First-principles data

r2SCAN+rVV10 predicts that monoclinic Rb3Mg2PbBi3 (P2/c, no. 13) has a calculated band gap of 0.45 eV. optB86b-vdW predicts that LiOH (P4/nmm) has a density of 1.49 g/cm³ and an energy above competing phases of -63 meV/atom. Experiment gives it a density of 1.46 g/cm³ (tetragonal, 298 K). r2SCAN+D3 predicts that YVO4 (I41/amd) has an energy of formation of -3.30 eV/atom. r2SCAN+rVV10 predicts that cubic TlPaS3 (Pm-3m, no. 221) has a shear modulus of 30 GPa and a Young's modulus of 80 GPa. r2SCAN+U+rVV10 fit to orders predicts that trigonal CsCo2Cl5 (P31m, no. 157) has a magnon bandwidth by the fit to orders of 8 meV, a Curie-Weiss temperature by the fit to orders of -43 K and a magnon speed by the fit to orders of 3.2 km/s. r2SCAN+rVV10 gives hexagonal NaC6 (P6/mmm, no. 191) an energy of formation of 0.02 eV/atom. r2SCAN+U+rVV10 predicts that orthorhombic Zn3MnO4 (Pmc2_1, no. 26) has a gain of a spin spiral over the lowest collinear order of 0.0 meV per magnetic atom, an angle from collinear of the spiral's nearest spins that turn of 0.00 ° and a twist of the spin spiral of 0 ° per nm. HSE06 gives NaCuMnTe2 (R3m) a calculated band gap of 1.40 eV. r2SCAN+rVV10 gives tetragonal Na2Sr(OH)2S·6H2O (P4mm, no. 99) an energy of formation of -1.26 eV/atom. HSEsol gives tetragonal LiCd2AlS4 (P-42m, no. 111) a volume of 21.8 Å³/atom. HSE06 predicts that rhombohedral Al2(BO3)F3 (R32, no. 155) has a calculated least direct gap of 8.98 eV. r2SCAN with independent particles and G0W0's gap, where absorption reaches 1 per μm gives monoclinic zinc imide (ZnNH) (Cc, no. 9) (gap: G0W0, wavelength: 589, thickness: 500) a photon energy at which absorption reaches 1 per μm of 2.53 eV.